Formula & Space group & Case & Theory & Result & experimental value \\
\hline
Sn & R-3m, No. 166 & - & SOGGA & density of states within about 0.2 eV of the Fermi level 0.533 states/eV per atom; mean Fermi velocity 12.77 10⁵ m/s & - \\
Ti6PdSn & P3, No. 143 & - & optB88-vdW & calculated band gap 0.00 eV & - \\
Co3Ga & Immm, No. 71 & - & DFT (PBEsol) & density of states within about 0.2 eV of the Fermi level 1.068 states/eV per atom; mean Fermi velocity 2.524 10⁵ m/s; spin polarisation near the Fermi level -63.73 %; largest spin moment on one atom 1.555 μB & - \\
UAs & P63/mmc & started as NiAs type & DFT-LDA & calculated band gap 0.00 eV & UAs (Fm-3m): band gap 0 eV (a metal, no gap) \\